First-principles data

| Crystal | Symmetry | Case | Method | Remark | Result |
|---|---|---|---|---|---|
| orthorhombic RhSi | Pnma, orthorhombic | Nb dopant on a Rh site (Nb_Rh) | RPBE on r2SCAN geometries | not checked against measurements; may not be converged with the cell's size | solution energy (against bulk Nb and bulk Rh) 1.79 eV |
| non-crystalline Hf2Si2O5N2 | - | one H2 molecule, at one cell's lowest site, centred 2.59 Å from the nearest atom of the undisturbed glass, closest contact H to Hf 2.58 Å | r2SCAN+rVV10 | not checked against measurements; a learned potential made the glass | solution energy (from the free gas, negative if bound) -0.29 eV; zero-point correction to the solution energy 0.10 eV |
| cubic HfC | Fm-3m, cubic | Ir interstitial (Ir_i) | PBEsol on r2SCAN geometries | not checked against measurements; it pushes an atom of C off its site | solution energy (against bulk Ir) 8.02 eV |
| Rh interstitial in a-CaMgSi2O6 | - | charge +3, Fermi level at mid-gap, mean over cells' lowest sites | PBEsol on r2SCAN geometries | not checked against measurements; a learned potential made the glass | solution energy (against bulk Rh) 4.05 eV; solution energy (against a free Rh atom) -2.62 eV |
| tetragonal Ta4N5 | I4/m, tetragonal | Cr interstitial (Cr_i) | RPBE on r2SCAN geometries | not checked against measurements | solution energy (against bulk Cr) 1.72 eV |
| Ni2Si | Pnma | B trapped at a vacancy of Ni, the lowest of the inequivalent Ni sites, B next to 8 Ni, one Si atom moved from its own site to a site of Ni, including the vacancy's formation, B taken from α-rhombohedral B, removed Ni referred to the pure element | RPBE on rescaled r2SCAN geometries | not checked against measurements | solution energy (without zero-point energy) 2.58 eV |
| Ag | Fm-3m | interstitial Cl, most stable site, Cl next to 6 Ag, Cl taken from HCl with release of H2 | RPBE on rescaled r2SCAN geometries | not checked against measurements | solution energy (without zero-point energy) 3.03 eV; solution energy (with zero-point energy from r2SCAN) 3.03 eV |
| non-crystalline HfAl2O5 | - | one N2 molecule, at one cell's lowest site, centred 0.67 Å from the nearest atom of the undisturbed glass, closest contact N to Al 2.02 Å | rev-vdW-DF2 on r2SCAN+rVV10 geometries | not checked against measurements; a learned potential made the glass; bonds of the glass change; for the intact gas, which may also react with the glass | solution energy (from the free gas, negative if bound) 0.90 eV |
| Ni2Al3 | P-3m1 | Na on Al's site, the lowest of the inequivalent sites, rich limits set by the pure elements or spontaneous vacancies, ignoring other compounds | DFT-r2SCAN | not checked against measurements | solution energy (Ni-rich, Na from bulk Na) 2.08 eV; solution energy (Al-rich, Na from bulk Na) 3.14 eV |
| NiSi | Pnma | Cr on Ni's site, rich limits set by the pure elements or spontaneous vacancies, ignoring other compounds | DFT-r2SCAN | not checked against measurements | solution energy (Ni-rich, Cr from bulk Cr) 1.31 eV; solution energy (Si-rich, Cr from bulk Cr) 0.36 eV |
| an extra Al atom in amorphous NbN | - | relaxed from the largest voids, mean over sites | DFT-r2SCAN | not checked against measurements; a learned potential made the glass; an estimate, as the glass settled further at some sites; the glass settled further at some sites | solution energy (against bulk Al) -0.05 eV |
| TiSi | Pnma | interstitial Ru | optB86b-vdW on r2SCAN geometries | not checked against measurements | solution energy (against bulk Ru) 3.41 eV |
| cubic Ni3Si | Pm-3m, cubic | Mg dopant on a Si site (Mg_Si), rich limits set by the pure elements or spontaneous vacancies, ignoring other compounds | DFT-r2SCAN | not checked against measurements | solution energy (Ni-rich, Mg from bulk Mg) -0.09 eV; solution energy (Si-rich, Mg from bulk Mg) 1.65 eV |
| hexagonal Ti2AlN | P63/mmc, hexagonal | Ir dopant on a Ti site (Ir_Ti) | optB86b-vdW on r2SCAN geometries | not checked against measurements | solution energy (against bulk Ir and bulk Ti) 2.45 eV |
| hexagonal NbN | P-6m2, hexagonal | Cr dopant on a Nb site (Cr_Nb) | optB86b-vdW on r2SCAN geometries | not checked against measurements | solution energy (against bulk Cr and bulk Nb) 1.87 eV |
| hexagonal Pd2Si | P-62m, hexagonal | Mn dopant on a Pd site (Mn_Pd), the lowest of the inequivalent sites | DFT-r2SCAN | not checked against measurements | solution energy (against bulk Mn and bulk Pd) 0.43 eV |
| cubic Mo3Si | Pm-3n, cubic | Ir dopant on a Mo site (Ir_Mo), rich limits set by the pure elements or spontaneous vacancies, ignoring other compounds | optB86b-vdW on r2SCAN geometries | not checked against measurements | solution energy (Mo-rich, Ir from bulk Ir) 0.87 eV; solution energy (Si-rich, Ir from bulk Ir) 0.46 eV |
| hexagonal VN | P-6m2, hexagonal | Ni dopant on a vanadium site (Ni_V), rich limits set by the pure elements or spontaneous vacancies, ignoring other compounds | RPBE on r2SCAN geometries | not checked against measurements | solution energy (V-rich, Ni from bulk Ni) 3.73 eV; solution energy (N-rich, Ni from bulk Ni) 1.79 eV |
| tetragonal NbAl3 | I4/mmm, tetragonal | Sb dopant on a Nb site (Sb_Nb), rich limits set by the pure elements or spontaneous vacancies, ignoring other compounds | RPBE on r2SCAN geometries | not checked against measurements | solution energy (Nb-rich, Sb from bulk Sb) 4.85 eV; solution energy (Al-rich, Sb from bulk Sb) 3.18 eV |
| cubic OsAl | Pm-3m, cubic | Si dopant on an Os site (Si_Os) | RPBE on r2SCAN geometries | not checked against measurements | solution energy (against bulk Si and bulk Os) 0.70 eV |
| an extra Co atom in amorphous Y2O3 | - | charge 0, mean over cells' lowest sites | DD-PBE0 on r2SCAN geometries | not checked against measurements; a learned potential made the glass; the glass settled further in some cells | solution energy (against a free Co atom) -1.86 eV |
| orthorhombic TiSi2 | Fddd, orthorhombic | Cd dopant on a Ti site (Cd_Ti), rich limits set by the pure elements or spontaneous vacancies, ignoring other compounds | optB86b-vdW on r2SCAN geometries | not checked against measurements | solution energy (Ti-rich, Cd from bulk Cd) 3.99 eV; solution energy (Si-rich, Cd from bulk Cd) 2.33 eV |
| cubic CoSi | P213, cubic | one I atom captured by the Si monovacancy, I next to 7 Co and 6 Si, including the vacancy's formation, I taken from HI with release of H2, removed Si referred to the pure element | RPBE on rescaled r2SCAN geometries | not checked against measurements | solution energy (without zero-point energy) 6.15 eV; solution energy (with zero-point energy from r2SCAN) 6.19 eV |
| W interstitial in a-HfAl2O5 | - | charge +3, Fermi level at mid-gap, mean over cells' lowest sites | HSE06 on r2SCAN geometries | not checked against measurements; a learned potential made the glass | solution energy (against a free W atom) -5.55 eV |